Crystal	Space group	Case	Method	Remark	Result
(110)-oriented NbNi₂Al surface	P4/mmm, No. 123	9.8 Å film	r2SCAN+rVV10	-	surface energy 2.41 J/m2
rock-salt GaTe	-	Bi_{Ga} defect, 1 in 27	HISS	doubtful	density of states within about 0.4 eV of the Fermi level 0.428 states/eV per atom
ScSe2	C2/m	(001) surface, 20.9 Å film	BLYP	-	electron affinity 4.27 eV
(100)-oriented Zr₂TiO₆ surface	P4₂/mnm, No. 136	7.1 Å film	r2SCAN	-	electron affinity 4.66 eV